Simulation summary

At the r2SCAN level, KLiIr2Te4 (P-3m1) shows a magnetic moment of 0.00 μB per atom.